Relaxed structures from a DFT study of the reaction CH3CH2I* → C2H5* + I* on Mo(110) precovered with 1.7 PhEt per nm²

They can include metastable forms and reference structures, such as a clean host or a free molecule. Learned potentials proposed many of the starting structures, and made any amorphous part.

A slab (C24H30Mo100), relaxed in rev-vdW-DF2 with the first 50 atoms held:
154
Lattice="13.6343 0 0 -4.5448 12.8545 0 0 0 25" pbc="T T F"
Mo 0 0 6
Mo 2.727 0 6
Mo 5.454 0 6
Mo 8.181 0 6
Mo 10.907 0 6
Mo -0.909 2.571 6
Mo 1.818 2.571 6
Mo 4.545 2.571 6
Mo 7.272 2.571 6
Mo 9.998 2.571 6
Mo -1.818 5.142 6
Mo 0.909 5.142 6
Mo 3.636 5.142 6
Mo 6.363 5.142 6
Mo 9.089 5.142 6
Mo -2.727 7.713 6
Mo 0 7.713 6
Mo 2.727 7.713 6
Mo 5.454 7.713 6
Mo 8.181 7.713 6
Mo -3.636 10.284 6
Mo -0.909 10.284 6
Mo 1.818 10.284 6
Mo 4.545 10.284 6
Mo 7.272 10.284 6
Mo 0.909 1.286 8.226
Mo 3.636 1.286 8.226
Mo 6.363 1.286 8.226
Mo 9.089 1.286 8.226
Mo 11.816 1.286 8.226
Mo 0 3.856 8.226
Mo 2.727 3.856 8.226
Mo 5.454 3.856 8.226
Mo 8.181 3.856 8.226
Mo 10.907 3.856 8.226
Mo -0.909 6.427 8.226
Mo 1.818 6.427 8.226
Mo 4.545 6.427 8.226
Mo 7.272 6.427 8.226
Mo 9.999 6.427 8.226
Mo -1.818 8.998 8.226
Mo 0.909 8.998 8.226
Mo 3.636 8.998 8.226
Mo 6.363 8.998 8.226
Mo 9.089 8.998 8.226
Mo -2.727 11.569 8.226
Mo 0 11.569 8.226
Mo 2.727 11.569 8.226
Mo 5.454 11.569 8.226
Mo 8.181 11.569 8.226
Mo 1.828 2.574 10.437
Mo 7.269 2.563 10.445
Mo 9.977 2.578 10.446
Mo 0.902 5.131 10.448
Mo 9.097 5.141 10.444
Mo -2.717 7.72 10.443
Mo 2.72 7.714 10.441
Mo 1.833 10.28 10.449
Mo 4.548 10.296 10.45
Mo 7.272 10.27 10.444
Mo -4.536 12.853 10.434
Mo 2.716 0.008 10.453
Mo 8.181 0.001 10.469
Mo 4.548 2.567 10.462
Mo 12.716 2.582 10.471
Mo 3.633 5.146 10.463
Mo 6.381 5.134 10.458
Mo -1.826 5.164 10.466
Mo 0.009 7.691 10.461
Mo 5.444 7.72 10.459
Mo 8.199 7.705 10.474
Mo -0.907 10.279 10.481
Mo 9.983 10.286 10.458
Mo 6.371 12.845 10.46
Mo 0.909 12.852 10.454
Mo 3.647 1.272 12.59
Mo 6.356 1.289 12.591
Mo 9.092 1.27 12.587
Mo 11.772 1.292 12.57
Mo 2.73 3.845 12.577
Mo 5.44 3.845 12.588
Mo 0.035 3.851 12.563
Mo -0.905 6.433 12.587
Mo 4.598 6.382 12.615
Mo 7.219 6.458 12.61
Mo -1.828 8.997 12.564
Mo 6.376 9.003 12.57
Mo 9.111 8.991 12.59
Mo 0.01 11.586 12.579
Mo 2.709 11.58 12.593
Mo 5.448 11.559 12.582
Mo 0.927 1.271 12.67
Mo 8.198 3.85 12.682
Mo 10.946 3.842 12.741
Mo 1.833 6.438 12.683
Mo 9.986 6.412 12.709
Mo 3.622 8.995 12.673
Mo 8.196 11.583 12.688
Mo 0.898 9.006 12.756
Mo -2.712 11.559 12.768
C 12.875 0.471 14.578
C 8.401 5.591 14.587
C 3.442 7.239 14.622
H 11.972 1.079 14.825
C 10.844 5.386 14.836
H 7.509 6.213 14.848
C 0.987 7.453 14.841
C 2.416 9.486 14.826
C 9.386 11.121 14.85
C 1.695 0.332 14.908
C 0.517 1.138 14.858
C 9.405 3.349 14.876
C 10.733 3.936 14.928
C 8.232 4.165 14.87
C 9.686 6.251 14.878
C 2.15 6.61 14.868
H 4.33 6.614 14.879
C 3.6 8.671 14.858
C 1.071 8.912 14.931
C 8.165 11.892 14.863
C -2.936 11.741 14.953
H 9.307 2.307 15.205
H -1.847 5.812 15.204
H 0.045 7.018 15.197
H 9.316 10.087 15.203
H 2.513 10.528 15.165
H 2.628 0.79 15.257
H 0.525 2.135 15.304
H 7.305 3.796 15.313
H 2.101 5.625 15.336
H 4.511 9.053 15.322
H 6.053 11.87 15.288
H 11.531 3.385 15.433
H -2.135 11.187 15.444
H 8.854 8.115 15.495
H -0.961 9.274 15.516
H 0.076 10.71 15.544
H 10.624 8.03 15.636
H 6.881 10.325 15.56
C 6.988 11.418 15.686
C 9.692 7.455 15.792
C 0.051 9.631 15.791
C 7.13 11.768 17.174
H 11.755 0.002 17.317
C 9.546 7.075 17.271
C 0.289 9.425 17.293
H 8.612 6.518 17.444
H 10.382 6.438 17.598
H 0.239 8.358 17.558
H 1.283 9.797 17.587
H 8.036 11.307 17.598
H 6.262 11.412 17.749
H 9.531 7.972 17.909
H -0.465 9.961 17.889
